Within r2SCAN+D3(BJ), $\mathrm{V_{Ga}}^{0}$ (site 3 of 5) in Ga$_7$AlP$_8$ (space group No. 6) (32-atom cell, μ$_i$ = μ$_i$(pure element)) is found to have an E$_{form}$ of 4.89 eV.
The (100) surface of PbSbO2I (space group Cmcm) (8.6 Å film) was studied in HISS (remark: doubtful: it includes the strain energy of another functional's geometry), where its γ$_{surf}$ equals 0.40 J m⁻².